RbPb2BiSe4 (R-3m), neutral Pb vacancy, Pb-rich by DFT (r2SCAN) => energy of formation 3.03 eV
AgHgCdInSe4 (#82), neutral Ag-site vacancy (VAg), Ag-rich by r2SCAN+rVV10 => energy of formation 0.76 eV
Li2Al2SeS3 (#5), neutral Al-site vacancy (VAl), Al-rich by DFT (r2SCAN) => energy of formation 6.44 eV
TaWN (#129), neutral N-site vacancy (VN), N-rich by DFT (r2SCAN) => energy of formation 3.25 eV
Y2NiRhBi2 (#115), neutral Y-site vacancy (VY), Y-rich by DFT (r2SCAN) => energy of formation 4.12 eV
Ag2Ru2O7 (#227), neutral O-site vacancy (VO), O-rich by DFT (r2SCAN) => energy of formation 1.10 eV
K2Sr14Ge3Te9 (#3), neutral Te-site vacancy (VTe), Te-rich by r2SCAN+rVV10 => energy of formation 4.48 eV
Zr3TeO8 (#29), neutral Zr-site vacancy (VZr), Zr-rich by DFT (r2SCAN) => energy of formation 11.42 eV
Ca12Ti11H2O33 (P1), neutral Ti vacancy, Ti-rich by r2SCAN+U => energy of formation 2.16 eV
BaCd4Al12S21 (#42), neutral Cd-site vacancy (VCd), Cd-rich by r2SCAN+rVV10 => energy of formation -0.19 eV
Ca5Au2Sb (#140), neutral Ca-site vacancy (VCa), Ca-rich by DFT (r2SCAN) => energy of formation 0.93 eV
Ca2CuAsTe (#194), neutral Te-site vacancy (VTe), Te-rich by r2SCAN+rVV10 => energy of formation 4.08 eV
NaHf4N5 (#71), neutral N-site vacancy (VN), N-rich by DFT (r2SCAN) => energy of formation 3.74 eV
Li4HfTiO6 (C2), neutral O vacancy, O-rich by r2SCAN+U => energy of formation 6.64 eV
NaLa2FeO6 (#14), neutral O-site vacancy (VO), O-rich by r2SCAN+rVV10 => energy of formation 2.49 eV
Na2BaCuGaSi3 (#31), neutral Cu-site vacancy (VCu), Cu-rich by DFT (r2SCAN) => energy of formation 1.10 eV
GeSe (#40), neutral Se-site vacancy (VSe), Se-rich by r2SCAN+D4 => energy of formation 2.25 eV
Zr7Ta2N9 (#225), neutral N-site vacancy (VN), N-rich by DFT (r2SCAN) => energy of formation 0.08 eV
Li4GaAl3O8 (P1), neutral Ga vacancy, Ga-rich by DFT (r2SCAN) => energy of formation 10.25 eV
Hf2O(AsO4)2 (#12), neutral O-site vacancy (VO), O-rich by DFT (r2SCAN) => energy of formation 2.46 eV
Li8Hf3TiN8 (#156), neutral N-site vacancy (VN), N-rich by DFT (r2SCAN) => energy of formation 3.97 eV
chalcopyrite AgInSe2 (#122), neutral Ag-site vacancy (VAg), Ag-rich by r2SCAN+rVV10 => energy of formation 0.62 eV
HgCd2ZnO4 (#156), neutral Cd-site vacancy (VCd), Cd-rich by DFT (r2SCAN) => energy of formation 4.85 eV
GaAsO4 (Pna21), neutral O vacancy, O-rich by DFT (r2SCAN) => energy of formation 2.72 eV
Ti8ON4 (#115), neutral N-site vacancy (VN), N-rich by DFT (r2SCAN) => energy of formation 3.14 eV
Al2Cr3O12 (#60), neutral O-site vacancy (VO), O-rich by DFT (r2SCAN) => energy of formation 2.41 eV
ordered CdTe0.5Se0.5 (#115), neutral Se-site vacancy (VSe), Se-rich by r2SCAN+rVV10 => energy of formation 3.02 eV
Pt3In5 (#166), neutral Pt-site vacancy (VPt), Pt-rich by DFT (r2SCAN) => energy of formation 0.19 eV
Y9Co8Ga2Al5 (#6), neutral Y-site vacancy (VY), Y-rich by DFT (r2SCAN) => energy of formation 0.98 eV
TlPrTe2 (#166), neutral Te-site vacancy (VTe), Te-rich by r2SCAN+rVV10 => energy of formation 3.92 eV
Dy2Ru2GaSi3 (#11), neutral Dy-site vacancy (VDy), Dy-rich by DFT (r2SCAN) => energy of formation 4.55 eV
TaPd2Cu (#59), neutral Pd-site vacancy (VPd), Pd-rich by DFT (r2SCAN) => energy of formation 2.53 eV